Simulation summary

1. a-HfO2 slab with 6.7 surface OH per nm², methoxo(methyl)bis(methylcyclopentadienyl)hafnium adsorbed on a full inhibitor layer of butanethiol (bound by BuSH + OH* → C4H9S* + H2O; 3.3 per nm²), less one molecule per cell,, lateral cell area: 1.19 nm²: transition-state theory on HSE06-D3(BJ)//r²SCAN+rVV10 (remark: not checked against measurements; one patch of a glass that a learned potential made; with estimated vibrations) k_B T² d ln k_des/dT for molecular desorption at 250 °C 0.89 eV, log10 of the rate coefficient for molecular desorption in s⁻¹ at 150 °C 8.1, log10 of the rate coefficient for molecular desorption in s⁻¹ at 250 °C 10.1, log10 of the rate coefficient for molecular desorption in s⁻¹ at 350 °C 11.5
2. amorphous phase of Si2N2O, one Ar atom, within a ring of 5 Si, 4 N and 1 O at a single cell's bottleneck, centred 2.05 Å from the nearest atom of the undeformed glass, tightest contact 2.43 Å between Ar and Si: PBE0-D3(BJ) on r²SCAN+rVV10 geometries (remark: not checked against measurements; a learned potential made the glass) energy barrier for permeation from the gas phase to the highest saddle point on the most favourable path through the glass 4.76 eV, bottleneck energy of the easiest diffusion path through the glass, relative to the most stable site 4.22 eV